| compound | symmetry | theory | remark | energy of mixing from FePd2Se2 and FePd2S2 in the Ibam structure [meV/atom] |
|---|---|---|---|---|
| orthorhombic FePd2SeS | Ima2 | r2SCAN-L | doubtful: it includes the strain energy of another functional's geometry | 5.703 |